formula  symmetry  method  largest local spin moment inside an integration sphere [μ_B]
Sc4HfIn5  P4/mmm  DFT-r2SCAN  0.42